| Formula | Symmetry | Case | Functional | Remark | Total spin moment ms of the cell [Bohr magnetons] | Largest on-site spin moment [Bohr magnetons] |
|---|---|---|---|---|---|---|
| rhombohedral InAlO₃ | R3c | Zn-on-In substitution (Zn_In), site fraction 1/8 | PW91 | doubtful: the moment doesn't fit the electron count, so bands are partly filled on this k-mesh | 0.718 | 0.068 |